{"formula": "Pd2Si", "sg": "#189", "case": "dissolved Na, chemical-potential range limited by precipitation of the pure elements or by vacancies forming spontaneously, without other compounds as competing phases", "xc": "optB86b-vdW on r2SCAN geometries", "remark": "the same calculation in r2SCAN missed its lab check", "equilibrium activation energy of diffusion by Pd vacancies, from its most stable site (Pd-rich) [eV]": 3.78, "equilibrium activation energy of diffusion by Pd vacancies, from its most stable site (Si-rich) [eV]": 1.75}